Calculated properties

Formula; Space group; Method; Mean density of states in a window of roughly ±0.4 eV centred on E_F [states/eV per atom]
trigonal C3 Nb1 Si2; P3m1; rSCAN; 0.339